Calculated properties

r2SCAN+rVV10 gives BaCdGeSe4 (#40) a distance to the next valence band of 0.03 eV. r2SCAN meta-GGA gives Zr2Ta3Mo (R-3m) a shear modulus of 51.0 GPa, a Young's modulus of 139 GPa, a Poisson ratio of 0.36, a density of 11.5 g/cm³, a hydrostatic bulk modulus of 167 GPa and a universal anisotropy index of 0.25. r2SCAN+rVV10 gives LiAcSnSe3 (#11) a volume of 28.0 Å³/atom. r2SCAN meta-GGA predicts that CaPd2Ag10 (#69) has a plasma frequency of 5.66 eV, a rms Fermi velocity of 8.82 ×10⁵ m/s, a resistivity times mean free path of 14.0 ×10⁻¹⁶ Ω m², a lowest plasma frequency of 5.57 eV, a highest plasma frequency of 5.74 eV and a resistivity times mean free path along best axis of 13.2 ×10⁻¹⁶ Ω m². r2SCAN+rVV10 gives Sr2CaLaTe4 (#10) an elastic constant (C46) of 15.2 GPa. r2SCAN meta-GGA predicts that Ta3C (Pmmn) has an interband ε2 (0.5 eV) of 37, an interband ε2 (0.75 eV) of 30, an interband ε2 (1 eV) of 35, an interband ε2 (1.25 eV) of 33, an interband ε2 (1.5 eV) of 27 and an interband ε2 (2 eV) of 23. r2SCAN meta-GGA predicts that LaPd2Ga5 (Immm) has an absorption of a small sphere in water (400 to 700 nm) of 15 μm²/μm³ and an absorption of a small sphere in water (700 to 1350 nm) of 4.6 μm²/μm³. r2SCAN+U gives Li2AgUCl8 (P-1) a magnetisation of 0.035 T. HSE06 hybrid DFT predicts that CuMg5O6 (#12) has a calculated least direct gap of 3.67 eV. r2SCAN meta-GGA predicts that CaFeCoP2 (#119) has a formation energy of -0.79 eV/atom. r2SCAN meta-GGA gives La11In6Ge4 (#139) a states at the Fermi level of 0.63 per eV per atom. r2SCAN meta-GGA gives ordered Hf0.25Zr0.75 (#25) an electrons per atom (filled shells, Hf 5d) of 3.0, a band centre from the Fermi level (filled shells, Hf 5d) of -1.62 eV, an electrons per atom (filled shells, Zr 4d) of 3.1 and a band centre from the Fermi level (filled shells, Zr 4d) of -1.61 eV. r2SCAN meta-GGA predicts that ErMgPd (#189) has an absorption of a small sphere in water (400 to 700 nm) of 27 μm²/μm³ and an absorption of a small sphere in water (700 to 1350 nm) of 5.2 μm²/μm³. r2SCAN meta-GGA gives ZrTiGe2Sb2 (P4mm) a mean Bader charge (Zr) of 1.45 e, a mean Bader charge (Ti) of 1.30 e, a mean Bader charge (Ge) of -0.60 e and a mean Bader charge (Sb) of -0.77 e. r2SCAN meta-GGA predicts that Cr4ZnGaN2 (P-6m2) has a nearest neighbours (Cr–N) of 2.01 Å, a nearest neighbours (Cr–Ga) of 2.66 Å and a nearest neighbours (Cr–Zn) of 2.72 Å. r2SCAN meta-GGA predicts that MgCoSb (#166) has an electrons per atom (filled shells, Co 3d) of 8.1, a band centre from the Fermi level (filled shells, Co 3d) of -1.88 eV, an electrons per atom (filled shells, Sb 5s) of 1.7, a band centre from the Fermi level (filled shells, Sb 5s) of -10.30 eV, an electrons per atom (filled shells, Sb 5p) of 4.3 and a band centre from the Fermi level (filled shells, Sb 5p) of -3.72 eV. r2SCAN meta-GGA predicts that Ni2TaSn (P63/mmc) has a quadrupole coupling size (Ta) of 1308 MHz, a highest NQR line (Ta) of 280 MHz, a field gradient Vzz (Sn) of 12.6 ×10²¹ V/m² and a field gradient's asymmetry (Sn) of 0.00. r2SCAN + spin-orbit coupling predicts that IrS2 (Pnma) has a valence spin splitting of 0.00 meV, a valence spin splitting coefficient α of 0.00 eV Å, a conduction spin splitting of 0.00 meV and a conduction spin splitting coefficient α of 0.00 eV Å. r2SCAN meta-GGA gives RbLi6OsO6 (#166) a hole mass (in the ab plane) of 22 m_e and a hole mass (along c) of 32 m_e. r2SCAN meta-GGA predicts that CuAg8 (#12) has a permittivity at 633 nm (ε1) of -16 and a permittivity at 633 nm (ε2) of 1.3. r2SCAN shifted to the HSE06 gap predicts that CaCeN2 (#166) has a refractive index at 589 nm (across c) of 3.27 and a refractive index at 589 nm (along c) of 2.87. r2SCAN+U predicts that BaMnCr2O8 (#164) has an energy above hull of 48 meV/atom and a density of 3.70 g/cm³. r2SCAN meta-GGA gives Ca3Pd5Ga2 (#127) a resistivity times mean free path along worst axis of 34.9 ×10⁻¹⁶ Ω m². r2SCAN+rVV10 predicts that Ba2NiUS5 (#36) has a mean Bader basin volume (Ba) of 25.8 Å³, a mean Bader basin volume (Ni) of 13.0 Å³, a mean Bader basin volume (U) of 19.4 Å³ and a mean Bader basin volume (S) of 29.0 Å³. r2SCAN+U+rVV10 gives Ca5MnCl12 (#12) a nearest neighbours (Mn–Cl) of 2.58 Å and a nearest neighbours (Ca–Cl) of 2.71 Å. r2SCAN+rVV10 gives KAgReCl6 (P-31c) a nearest neighbours (Re–Cl) of 2.36 Å, a nearest neighbours (Ag–Cl) of 2.74 Å and a nearest neighbours (K–Cl) of 3.06 Å. r2SCAN meta-GGA gives TlAlGeO4 (#159) an electron effective mass of 0.82 m_e. r2SCAN+rVV10 predicts that PmBiO2Br2 (P4mm) (remark: 4f levels left out) has an energy above hull of 0.0 meV/atom, a density of 7.40 g/cm³ and a formation energy with spin-orbit coupling of -2.194 eV/atom. r2SCAN meta-GGA predicts that weberite-type Nd3NbO7 (#63) has an electrons per atom (filled shells, Nd 5d) of 1.2, a band centre from the valence band top (filled shells, Nd 5d) of -2.32 eV, an electrons per atom (filled shells, Nb 4d) of 2.5, a band centre from the valence band top (filled shells, Nb 4d) of -3.74 eV, an electrons per atom (filled shells, O 2p) of 4.9 and a band centre from the valence band top (filled shells, O 2p) of -1.89 eV. r2SCAN+rVV10 gives NH4Eu(SO4)2 (#14) an electrons per atom (filled shells, Eu 4f) of 6.2, a band centre from the valence band top (filled shells, Eu 4f) of -0.87 eV, an electrons per atom (filled shells, S 3p) of 1.2, a band centre from the valence band top (filled shells, S 3p) of -6.08 eV, an electrons per atom (filled shells, O 2p) of 4.8 and a band centre from the valence band top (filled shells, O 2p) of -2.79 eV. r2SCAN meta-GGA predicts that Cu4AgSb (#216) has a nearest neighbours (Cu–Cu) of 2.47 Å, a nearest neighbours (Cu–Ag) of 2.91 Å and a nearest neighbours (Cu–Sb) of 2.91 Å. r2SCAN+rVV10 gives TeSeO4 (#59) an electron effective mass of 1.10 m_e.